First-principles data

At the sX-LDA level, ZrW2AlC2 (P63/mmc) shows a calculated band gap of 0.0 eV.